Formula  Symmetry  System  Theory  Remark  Result
ordered Hf0.5Ti0.5Ni2  #216  substitutional cobalt on the nickel site, on 1 of 16 sublattice sites  HSE06  -  density of electronic states g(E) within roughly 0.4 eV on either side of the Fermi level 0.502 states/eV per atom
ordered W0.375Mo0.625  #229  -  BEEF-vdW  -  density of electronic states g(E) within roughly 0.4 eV on either side of the Fermi level 0.601 states/eV per atom
CaY2HfP4  #10  -  HSE03  -  density of electronic states g(E) within roughly 0.4 eV on either side of the Fermi level 0.107 states/eV per atom
Y5As3  #162  -  HSE03  -  density of electronic states g(E) within roughly 0.4 eV on either side of the Fermi level 0.620 states/eV per atom
ordered Ta0.5Nb0.5Co2  #187  neutral cobalt-on-niobium antisite defect, cell size N_atoms = 36  r2SCAN+rVV10  -  density of electronic states g(E) within roughly 0.4 eV on either side of the Fermi level 1.138 states/eV per atom; spin polarization P close to the Fermi level -21.82 %; total spin moment per cell 42.43 Bohr magnetons; largest local spin magnetic moment μ_spin 1.753 Bohr magnetons
Ni2CuSn  P4/mmm  neutral Ni vacancy, 32-atom cell  r2SCAN  -  density of electronic states g(E) within roughly 0.4 eV on either side of the Fermi level 0.506 states/eV per atom
Sr8Sb5Te  I-4  neutral Sr vacancy (site 1 of 2), 28-atom cell  GAM  -  density of electronic states g(E) within roughly 0.4 eV on either side of the Fermi level 0.680 states/eV per atom
NiAg8  #139  -  rVV10  -  density of electronic states g(E) within roughly 0.4 eV on either side of the Fermi level 0.426 states/eV per atom
MoMn2B4  Immm  -  r2SCAN+rVV10  -  density of electronic states g(E) within roughly 0.4 eV on either side of the Fermi level 0.334 states/eV per atom; spin polarization P close to the Fermi level -16.65 %; largest local spin magnetic moment μ_spin 2.279 Bohr magnetons
Zr5Pb3Te  P63/mcm  neutral Zr vacancy (7-fold site), 36-atom cell  r2SCAN+SOC  -  density of electronic states g(E) within roughly 0.4 eV on either side of the Fermi level 0.517 states/eV per atom
Co4PtNi15  #123  -  LDA  -  density of electronic states g(E) within roughly 0.4 eV on either side of the Fermi level 1.459 states/eV per atom; spin polarization P close to the Fermi level -60.81 %; largest local spin magnetic moment μ_spin 1.680 Bohr magnetons
LaIrO4  #14  substitutional cobalt on the iridium site, on 1 of 4 sublattice sites  HSE06  doubtful: the cells may be in different spin or electronic states, so their differences needn't come from the stated change  density of electronic states g(E) within roughly 0.4 eV on either side of the Fermi level 0.011 states/eV per atom